Calculated properties

Within PBEsol on HSE06 geometries, a pair made of calcium substituting for gallium and iron substituting for gallium in wurtzite GaN [P6<sub>3</sub>mc, No. 186] (charge 0, spin 2, about Cs symmetry) is found to have a net spin on all the Ca atoms of 0.01 electrons, a net spin on all the Fe atoms of 3.11 electrons, a net spin on all the Ga atoms of 0.17 electrons and a net spin on all the N atoms of 0.71 electrons.
A pair made of calcium substituting for gallium and nitrogen substituting for oxygen in beta-Ga<sub>2</sub>O<sub>3</sub> (charge +3, spin 1/2, on the O site with 3 Ga at a mean 1.91 Å and the Ga site with 6 O at a mean 2.00 Å, about C1 symmetry) was studied in r²SCAN on HSE06 geometries, where its net spin on all the Ca atoms equals 0.00 electrons, its net spin on all the Ga atoms equals 0.04 electrons, its net spin on all the N atoms equals 0.62 electrons and its net spin on all the O atoms equals 0.34 electrons.
Within PBEsol on HSE06 geometries, Ca on Hf's site next to Nb on Hf's site in monoclinic HfO2 [P21/c] (charge -2, spin 1/2, about C1 symmetry) is found to have a net spin on all the Ca atoms of 0.00 electrons, a net spin on all the Hf atoms of 0.10 electrons, a net spin on all the Nb atoms of 0.66 electrons and a net spin on all the O atoms of 0.24 electrons.